MgPt4Ga2Al in R-3m by r²SCAN => 3p-projected electron count per Al site in the occupied bands 2.1, occupied Al 3p band center relative to the Fermi level -5.29 eV
monoclinic Hf$_2$Ni$_2$InSb in Pm by r²SCAN => 5p-projected electron count per In site in the occupied bands 2.6, VBM-referenced center of mass of the occupied In 5p partial DOS -2.17 eV, 5s-projected electron count per Sb site in the occupied bands 1.5, VBM-referenced center of mass of the occupied Sb 5s partial DOS -10.55 eV, 5p-projected electron count per Sb site in the occupied bands 3.7, VBM-referenced center of mass of the occupied Sb 5p partial DOS -3.97 eV
Ti4PtBi2 in I4/mcm by r²SCAN => 6p-projected electron count per Bi site in the occupied bands 3.8, occupied Bi 6p band center relative to the Fermi level -3.08 eV
tetragonal La$_4$Sb$_2$N in I4/mmm by r²SCAN+rVV10 => 5p-projected electron count per Sb site in the occupied bands 3.7, occupied Sb 5p band center relative to the Fermi level -2.67 eV, 2p-projected electron count per N site in the occupied bands 3.8, occupied N 2p band center relative to the Fermi level -3.15 eV
tetragonal La$_2$Ir$_3$AlSi$_4$ in P$\bar{4}$m2 by r²SCAN => 5d-projected electron count per La site in the occupied bands 2.3, occupied La 5d band center relative to the Fermi level -2.83 eV, 4f-projected electron count per La site in the occupied bands 0.2, occupied La 4f band center relative to the Fermi level -1.97 eV, 5d-projected electron count per Ir site in the occupied bands 8.1, occupied Ir 5d band center relative to the Fermi level -3.02 eV
monoclinic BaMo$_2$O$_3$(PO$_4$)(P$_2$O$_7$) in Cc by r²SCAN+U => 2p-projected electron count per O site in the occupied bands 4.9, VBM-referenced center of mass of the occupied O 2p partial DOS -3.90 eV
Mg3HfZn4 in I4/mmm by r²SCAN => 5d-projected electron count per Hf site in the occupied bands 4.2, occupied Hf 5d band center relative to the Fermi level -1.88 eV, 3d-projected electron count per Zn site in the occupied bands 10, occupied Zn 3d band center relative to the Fermi level -7.47 eV
tetragonal Y$_4$Ni$_3$In$_{16}$ in P4/mmm by r²SCAN => 4d-projected electron count per Y site in the occupied bands 2.3, occupied Y 4d band center relative to the Fermi level -2.48 eV, 3d-projected electron count per Ni site in the occupied bands 8.9, occupied Ni 3d band center relative to the Fermi level -2.12 eV, 5s-projected electron count per In site in the occupied bands 1.1, occupied In 5s band center relative to the Fermi level -6.03 eV
triclinic KLi$_3$TiO$_4$ in P$\bar{1}$ by r²SCAN => 3p-projected electron count per K site in the occupied bands 6.0, VBM-referenced center of mass of the occupied K 3p partial DOS -11.57 eV, 3d-projected electron count per Ti site in the occupied bands 2.2, VBM-referenced center of mass of the occupied Ti 3d partial DOS -1.99 eV, 2p-projected electron count per O site in the occupied bands 5.2, VBM-referenced center of mass of the occupied O 2p partial DOS -1.30 eV
Y2FeB6 in Pbam by r²SCAN => 4d-projected electron count per Y site in the occupied bands 2.0, occupied Y 4d band center relative to the Fermi level -3.98 eV, 3d-projected electron count per Fe site in the occupied bands 6.8, occupied Fe 3d band center relative to the Fermi level -2.11 eV, 2p-projected electron count per B site in the occupied bands 2.5, occupied B 2p band center relative to the Fermi level -4.24 eV
tetragonal MgOs$_2$O$_6$ in P4$_2$/mnm by r²SCAN => 5d-projected electron count per Os site in the occupied bands 5.3, VBM-referenced center of mass of the occupied Os 5d partial DOS -4.56 eV, 2p-projected electron count per O site in the occupied bands 5.0, VBM-referenced center of mass of the occupied O 2p partial DOS -4.66 eV
monoclinic NaYMnWO$_6$ in P2$_1$ by r²SCAN+U => 2p-projected electron count per O site in the occupied bands 5.0, VBM-referenced center of mass of the occupied O 2p partial DOS -3.57 eV
C10H12N2 in Cc by r²SCAN+rVV10 => 2p-projected electron count per C site in the occupied bands 2.8, VBM-referenced center of mass of the occupied C 2p partial DOS -5.36 eV, 1s-projected electron count per H site in the occupied bands 0.7, VBM-referenced center of mass of the occupied H 1s partial DOS -6.07 eV, 2p-projected electron count per N site in the occupied bands 3.8, VBM-referenced center of mass of the occupied N 2p partial DOS -4.25 eV
PdAu14In in Amm2 by r²SCAN => 4d-projected electron count per Pd site in the occupied bands 9.4, occupied Pd 4d band center relative to the Fermi level -2.48 eV, 5d-projected electron count per Au site in the occupied bands 9.8, occupied Au 5d band center relative to the Fermi level -4.39 eV, 5s-projected electron count per In site in the occupied bands 1.3, occupied In 5s band center relative to the Fermi level -6.24 eV
rhombohedral MgRh$_3$In$_3$ in R$\bar{3}$m by r²SCAN => 4d-projected electron count per Rh site in the occupied bands 8.6, occupied Rh 4d band center relative to the Fermi level -2.49 eV, 5s-projected electron count per In site in the occupied bands 1.1, occupied In 5s band center relative to the Fermi level -6.53 eV, 5p-projected electron count per In site in the occupied bands 2.1, occupied In 5p band center relative to the Fermi level -3.63 eV
monoclinic SrZnSn$_2$ in P2$_1$/m by r²SCAN => 3d-projected electron count per Zn site in the occupied bands 10, occupied Zn 3d band center relative to the Fermi level -7.82 eV, 5s-projected electron count per Sn site in the occupied bands 1.6, occupied Sn 5s band center relative to the Fermi level -7.45 eV, 5p-projected electron count per Sn site in the occupied bands 3.4, occupied Sn 5p band center relative to the Fermi level -2.67 eV
Bi₂IrZr₃Hf₃ in P6̄2m, No. 189 by r²SCAN => 5d-projected electron count per Hf site in the occupied bands 3.0, occupied Hf 5d band center relative to the Fermi level -2.05 eV, 4d-projected electron count per Zr site in the occupied bands 3.2, occupied Zr 4d band center relative to the Fermi level -1.73 eV, 5d-projected electron count per Ir site in the occupied bands 7.8, occupied Ir 5d band center relative to the Fermi level -3.50 eV
Rh4Sn3As in Pm by r²SCAN => 4d-projected electron count per Rh site in the occupied bands 8.4, occupied Rh 4d band center relative to the Fermi level -2.48 eV, 5s-projected electron count per Sn site in the occupied bands 1.4, occupied Sn 5s band center relative to the Fermi level -7.69 eV, 5p-projected electron count per Sn site in the occupied bands 2.4, occupied Sn 5p band center relative to the Fermi level -3.34 eV
IrCuAu in P4/nmm by r²SCAN => 5d-projected electron count per Ir site in the occupied bands 7.9, occupied Ir 5d band center relative to the Fermi level -3.69 eV, 3d-projected electron count per Cu site in the occupied bands 9.7, occupied Cu 3d band center relative to the Fermi level -2.64 eV, 5d-projected electron count per Au site in the occupied bands 9.8, occupied Au 5d band center relative to the Fermi level -4.56 eV
orthorhombic Cu$_2$InSn in Amm2 by r²SCAN => 5s-projected electron count per Sn site in the occupied bands 1.6, occupied Sn 5s band center relative to the Fermi level -7.03 eV, 5p-projected electron count per Sn site in the occupied bands 2.7, occupied Sn 5p band center relative to the Fermi level -3.56 eV
tetragonal Sc$_5$Ge$_3$ in I4/mcm by r²SCAN => 3d-projected electron count per Sc site in the occupied bands 1.8, occupied Sc 3d band center relative to the Fermi level -1.70 eV, 4s-projected electron count per Ge site in the occupied bands 1.4, occupied Ge 4s band center relative to the Fermi level -8.75 eV, 4p-projected electron count per Ge site in the occupied bands 3.4, occupied Ge 4p band center relative to the Fermi level -2.62 eV
Sc3Ni4Sn2Si2 in Immm by r²SCAN => 3d-projected electron count per Sc site in the occupied bands 2.0, occupied Sc 3d band center relative to the Fermi level -2.09 eV, 3d-projected electron count per Ni site in the occupied bands 8.9, occupied Ni 3d band center relative to the Fermi level -2.06 eV, 5s-projected electron count per Sn site in the occupied bands 1.4, occupied Sn 5s band center relative to the Fermi level -7.85 eV
Ag2Ga4Al in R-3m by r²SCAN => 3p-projected electron count per Al site in the occupied bands 1.9, occupied Al 3p band center relative to the Fermi level -4.94 eV
Ba2Au2In in P4/mbm by r²SCAN => 5p-projected electron count per In site in the occupied bands 2.6, occupied In 5p band center relative to the Fermi level -1.40 eV